Computed values

## ZnCr2O4 [Fd-3m], -2.4% biaxial strain in the (001) plane
PBEsol results
remark: not the ground state
net spin moment: 0.9 μB per atom

## Co₂NiSi₆ [P-3m1], -1.2% biaxial strain in the (0001) plane
PBE results
remark: doubtful
strain energy: 3.735 meV/atom

## YAl3In2N6 [P3m1]
HSE06 results
calculated band-gap energy: 2.3 eV

## BiTiO₃ [Pm-3m]
PBEsol results
N(E) within ~0.2 eV of E_F: 0.451 states/eV per atom